Calculations on an O atom (neighbours Zn at 2.11 Å (which has 4 O), In at 2.14 Å (5 O), In at 2.15 Å (4 O), In at 2.17 Å (6 O); 2.61 Å from the defect) at an O vacancy (charge +1; the missing O was bonded to 1 In and 3 Zn; nearest metals Zn at 1.8 Å, In at 2.0 Å, Zn at 2.5 Å, Zn at 2.8 Å and Zn at 3.7 Å) in amorphous InGaZnO_x (In/Ga/Zn molar ratio 5/1/6) with HSE06 on r2SCAN geometries (remark: not checked against measurements; a learned potential made the glass; it may ionize in a larger cell; this form is never the stable one in HSE06) yield a ¹⁷O isotropic hfcc of -74.4 MHz, a principal ¹⁷O HFCC (smallest in magnitude) of -61.9 MHz, a principal value of A(¹⁷O) with the second-largest magnitude of -62.1 MHz and a principal ¹⁷O HFCC (largest in magnitude) of -99.3 MHz. Calculations on the reaction O-H* + Ru(tmm)(CO)3 → O-Ru(CO)3(tmm·H)* (Ru(tmm)(CO)3 = tricarbonyl(trimethylenemethane)ruthenium) at a full inhibitor layer of butanethiol (bound by BuSH + OH* → C4H9S* + H2O; 5.2 per nm²) on amorphous InGaZnO4 with 6.9 OH/nm² (1.16 nm² cell) with r2SCAN+rVV10 (remark: not checked against measurements; from a constrained structure, not a true saddle; one patch of a glass that a learned potential made; the slab has a lower form) yield a transition-state level, with the zero of energy at the separated reactants of 4.48 eV, a transition-state energy relative to the adsorbed state of 5.03 eV and a change in transition-state energy due to the inhibitor (inhibited − uninhibited, most favorable site on each) of 4.19 eV. With r2SCAN+rVV10, we obtain for a free-standing (001) film of 12 cation layers cut from tetragonal (P42/nmc) ZrO2 (indexed on a 3.6 × 3.6 × 5.2 Å cell, bare) (remark: not checked against measurements) a longitudinal surface stress along the 5.08 Å edge of the surface cell (negative if compressive) of 2.12 N/m, a surface stress perpendicular to the 5.08 Å cell edge (tensile positive) of 2.12 N/m and an absolute value of the shear surface stress τxy with x parallel to the 5.08 Å lattice vector of 5.88 N/m. With BEEF-vdW on rescaled rev-vdW-DF2 geometries, we obtain for Ru substituting for one W atom at a depth of 3.1 Å in W(100) (remark: the same calculation in rev-vdW-DF2 missed its lab check on pure metals) an energy to replace one tungsten atom with ruthenium using the elemental solids as reservoirs of 0.76 eV and an energy of segregation from the corresponding site 4.6 Å deep to this site (negative if favorable) of 0.19 eV. Calculations on the reaction aniline → NHPh* + H* (by N-H scission) on hydroxylated wurtzite ZnO(0001) (5.6 bridging OH/nm²) (1.08 nm² cell, gas at 10 Pa) with transition-state theory on HSE06-D3(BJ)//r2SCAN+rVV10 (remark: r2SCAN+rVV10 missed its lab check on sticking probabilities; includes a rearrangement of the surface; the polar slab has an unscreened field) yield a log10 of the surface reaction rate constant relative to the adsorbed state, k in s⁻¹, T = 250 °C of 10.6. With binary-encounter-Bethe (BEB) theory on Hartree-Fock orbitals with an ωB97M-V threshold, we obtain for gaseous RuCpMe(CO)2 (name: dicarbonyl(cyclopentadienyl)(methyl)ruthenium) (remark: not checked against measurements; Hartree-Fock's electronic state may differ from DFT's) a kiz (Maxwellian, Te = 2 eV) of 7e-16 m³/s, a kiz (Maxwellian, Te = 3 eV) of 4.9e-15 m³/s, a kiz (Maxwellian, Te = 5 eV) of 2.9e-14 m³/s and a kiz (Maxwellian, Te = 10 eV) of 1.5e-13 m³/s. With r2SCAN+rVV10, we obtain for HNEt2 adsorbed on bare Si(100), with buckled dimers (p(2×2)) (coverage 0.85 per nm², intact) a surface deformation energy of 0.26 eV, an adsorbate distortion energy of 0.24 eV, an interaction energy between the distorted adsorbate and distorted surface of -2.53 eV and an adsorption energy contribution from nonlocal vdW correlation of -0.35 eV. With RPBE//rev-vdW-DF2, we obtain for the reaction Ta((CH3)3CN)(N(CH3)2)3* → Ta((CH3)3CN)(N(CH3)2)2* + N(CH3)2* on Si-terminated TaSi2(10-12) an energy of the activated complex relative to the reactant in the gas phase of 0.92 eV. Calculations on CH3C(O)CHC(CH2)O adsorbed on Sc/Si-terminated ScSi(010) (axes c < a < b) with rev-vdW-DF2 (remark: this method missed its lab check; the program warned about an electronic state) yield a formation energy taking CH4(g), H2O(g) and H2(g) as reference states of 2.08 eV. With HSE06 on r2SCAN geometries, we obtain for an O atom (bonded to 2 Ga and 1 Zn; 3.27 Å from the defect) at an O vacancy (charge +2; the missing O was bonded to 1 In, 1 Ga and 1 Zn; nearest metals Zn at 1.7 Å, Ga at 2.0 Å, In at 2.3 Å, Ga at 2.6 Å and Ga at 2.8 Å) in amorphous In-Ga-Zn oxide (In:Ga:Zn = 1:3:2) (remark: such values missed their lab check; a learned potential made the glass) a C_Q(¹⁷O) of 4.84 MHz. With ωB97X-D3(BJ), we obtain for gaseous nPrCHO⁺ (doublet, cation of: butanal) a net Hirshfeld charge on the CH3 fragment of 0.10 e, a least positive Hirshfeld partial charge among the CH2 groups of 0.12 e, a most positive stockholder (Hirshfeld) charge on a single CH2 moiety of 0.22 e, a net Hirshfeld charge on the CH fragment of 0.46 e, a Hirshfeld partial charge on oxygen of 0.10 e and a Hirshfeld spin population of the CH3 fragment of 0.02. With r2SCAN + SOC + Boltzmann transport with a constant relaxation time, we obtain for Cu3AsS4 [No. 215] (r2SCAN structure) (remark: the same calculation in r2SCAN missed its lab check on Hall coefficients for a constant mean free path; the mean Hall coefficient's sign depends on the scattering that is assumed) a low-field ordinary Hall constant at 295 K (positive if hole-like) of -5.27 ×10⁻¹⁰ m³/C. Calculations on LiCu2P2 [I4/mmm] (r2SCAN structure) with HSE yield an average Fermi velocity of 9.89 ×10⁵ m/s. With PBEsol + Boltzmann transport with a constant mean free path, we obtain for KB6 (potassium hexaboride) [No. 221] (r2SCAN structure) (remark: the same calculation in r2SCAN missed its lab check) a low-field ordinary Hall constant at 295 K (positive if hole-like) of 3.80 ×10⁻¹⁰ m³/C. Calculations on a pair made of substitutional P on the Si site and H in an interstitial position in alpha-quartz silica (charge 0) with r²SCAN (remark: such values missed their lab check) yield an initial-state O 1s core-level binding energy shift relative to the pristine crystal for an atom 1.7 Å from the defect center of 0.19 eV, an initial-state EB(defective) − EB(pristine) for O 1s, averaged over 2 atoms 1.8 Å from the defect center of 0.34 eV, an initial-state O 1s core-level binding energy shift relative to the pristine crystal for an atom 2.4 Å from the defect center of -0.37 eV, an initial-state EB(defective) − EB(pristine) for Si 2p, averaged over 2 atoms 2.7 Å from the defect center of 0.11 eV, an initial-state O 1s core-level binding energy shift relative to the pristine crystal for an atom 2.7 Å from the defect center of 0.11 eV and an initial-state O 1s core-level binding energy shift relative to the pristine crystal for an atom 2.8 Å from the defect center of 0.06 eV. With r2SCAN+rVV10, we obtain for the reaction Hf(NMe2)4 → C8H23HfN4* + H* (by C-H scission; Hf(NMe2)4 = tetrakis(dimethylamido)hafnium) at a full inhibitor layer of 3-hexyne (bound by hexyne → C6H9* + ½ H2; 3.2 per nm²), less one molecule per cell, on bare Ru(0001) (1.57 nm² cell) a d(C–H) of the reacting pair at the TS of 1.67 Å, a d(H–Ru) of the reacting pair at the TS of 1.72 Å and a d(C–Ru) of the reacting pair at the TS of 2.44 Å. With r2SCAN with a full core hole, we obtain for the mean spectrum of 8 random O atoms in amorphous InGaZnO_x (In/Ga/Zn molar ratio 5/1/3) (defect-free, quenched sample 3, 1 eV broadening, energy scale calibrated to ZnO's measured peak) (remark: not checked against measurements; a learned potential made the glass) a σ_abs at the only O K-edge peak of 0.93 Mb. With rev-vdW-DF2, we obtain for Al(CH3)/Mo(111) (1.2 nm² cell) (remark: not checked against measurements; at best metastable in rev-vdW-DF2) an average formation energy per adsorbate at a coverage of 11.6 nm⁻², relative to bulk Al and gas-phase CH4 and H2 of -0.44 eV and an average formation energy per adsorbate at a coverage of 12.5 nm⁻², relative to bulk Al and gas-phase CH4 and H2 of -0.31 eV. Calculations on gaseous Se(vinyl)Cl (name: chloro(vinyl)selenium) with ωB97M-V//ωB97X-D3(BJ) yield a Se 4p character of the excess-electron orbital in the relaxed anion of 64 %, a Cl 3p character of the excess-electron orbital in the relaxed anion of 30 % and a root-mean-square orbital radius r_rms of the excess electron (relaxed anion) of 2.0 Å. With HSE06 (partly with r2SCAN force constants) + T-matrix, we obtain for Al in an interstitial position in GaN (gallium nitride) (charge +3) (remark: not checked against measurements; the defect's scattering is probably a little low; a weak resonance can come from the cell's size) a phonon-scattering resonance frequency f_res of 3.1 THz. With rev-vdW-DF2, we obtain for the reaction SiHCl3* → SiHCl2* + Cl* on Si-terminated TiSi(210) (axes b < c < a) (remark: not checked against measurements) a reaction energy with each species adsorbed separately of -0.63 eV. With ωB97M-V//ωB97X-D3(BJ), we obtain for the gas-phase dissociation CoCp(OH2) → CoCp + H2O (remark: not checked against measurements) an energy required to break the bond at T = 0 K of 0.81 eV. Calculations on Ge_i diffusion in MgO (magnesium oxide) (path: the lowest for long-range travel, charge +2) with r²SCAN (remark: not checked against measurements) yield a migration barrier Em of 1.76 eV, a migration volume ΔVm = ∂Em/∂P of 3.6 Å³, a rate of change of the diffusion barrier with equibiaxial tensile strain in the (001) plane, lowest value over orientations of -256 meV/%, a strain derivative of the migration barrier for biaxial strain in the (001) plane (tensile positive), maximum over orientations of 49 meV/%, a minimum strain derivative of the migration barrier over orientations, uniaxial stress along [110] (tensile strain positive) of -162 meV/% and a largest (most positive) strain coefficient of the migration energy among orientations, under uniaxial tension along [110] of 23 meV/%. With HSE, we obtain for In (indium) [No. 139] (remark: not checked against measurements) a ρ₀λ product along a (constant mean free path approximation) of 7.45 ×10⁻¹⁶ Ω m², a ρλ along the c axis at constant λ of 7.12 ×10⁻¹⁶ Ω m² and a direction-averaged ρ₀λ product (constant mean free path approximation) of 7.34 ×10⁻¹⁶ Ω m².